First-principles data

Task: estimate the RPBE//rev-vdW-DF2 result for the reaction (EtCp)* → cyclo[C(CH2CH3)CCHCHCH]* + H* on Ru(10-15).
Answer: activation barrier from the adsorbed reactant 0.92 eV

Q: What does optB88-vdW//rev-vdW-DF2 give for SiI2CH3* dissociation to SiICH3* + I* at the (110) surface of molybdenum (remark: the same calculation in rev-vdW-DF2 missed its lab check; the saddle is mainly another motion than the bond's breaking; a reactant or product has no intact minimum; further bonds break past the saddle)?
A: The activation barrier from the adsorbed reactant is 0.06 eV.